First-principles data

We ran DFT-PBEsol on the point defect Cd$_{\mathrm{Ag}}$ in trigonal Sr$_6$AgCu (space group P$\bar{3}$1c, #163) (sublattice concentration 1/4) and found that its near-Fermi-level density of states (DOS, window half-width ≈ 0.4 eV) is 0.977 states/eV per atom.